Within r²SCAN, K₃La₃PuO₈ [R-3m, #166] is found to have an in-plane electron effective mass m*ab of 6.3 m₀.